Calculated properties

At the r2SCAN+rVV10 level, MnCs3I5 (#140) shows a current spin polarization along the optimal direction of 0.0 %, a max. AM spin splitting of 0.00 eV and an average altermagnetic (AM) splitting of opposite-spin bands of 0.000 eV. According to r2SCAN+rVV10, CdI2-type VI2 (P-3m1) has a current spin polarization along the optimal direction of 0.0 %, a max. AM spin splitting of 0.00 eV and an average altermagnetic (AM) splitting of opposite-spin bands of 0.000 eV. At the r2SCAN+U level, Fe3SrO4 (#223) shows a current spin polarization along the optimal direction of 0.0 %, a max. AM spin splitting of 0.00 eV and an average altermagnetic (AM) splitting of opposite-spin bands of 0.000 eV. At the DFT (r2SCAN) level, MnCeC (#131) shows a current spin polarization along the optimal direction of 0.0 %, a max. AM spin splitting of 0.00 eV, an average altermagnetic (AM) splitting of opposite-spin bands of 0.000 eV and an energy of the lowest non-altermagnetic order relative to the lowest altermagnetic order of -114.9 meV per magnetic atom.